First-principles data

Calculations on δ′-strontium metasilicate(001) surface (P2₁/c, No. 14) (O-terminated, with SrO beneath, from the bulk band edges) with HSE06 yield a VBM depth below vacuum of 7.51 eV.

With HSE06, we obtain for pyrochlore LHO(110) surface (terminated by a half-occupied layer of LaHf, with 2 O beneath, from the bulk band edges) a VBM depth below vacuum of 4.99 eV.